We ran GFN1-xTB (tight binding) on Ge7SiC8 (P3m1) and found that its volume is 13.2 Å^3/atom.
We ran GGA-PBEsol on orthorhombic Pd3Pt3Si2 (Pmmm) and found that its volume is 14.1 Å^3/atom.
When cubic Sr4TiCr6O16 (I-43m) is calculated with PBE+U, the volume is 18.9 Å^3/atom.
We ran GGA-PBEsol on stannite Cu2CdSnS4 and found that its volume is 20.8 Å^3/atom.
We ran GGA-PBE on orthorhombic PtIrGeSi (Pmn2_1) (+1% strain applied along the [010] axis) and found that its volume is 15.7 Å^3/atom.
We ran PET-OMAD-S (machine-learned potential) on rhombohedral LiBiTi2O6 (R3) and found that its volume is 11.3 Å^3/atom.
We ran SevenNet-0 (machine-learned potential) on PbSnHfNbO6 (F-43m) and found that its volume is 14.1 Å^3/atom.
We ran GGA-PBEsol on rhombohedral PbPtF6 (R-3m) and found that its volume is 13.5 Å^3/atom.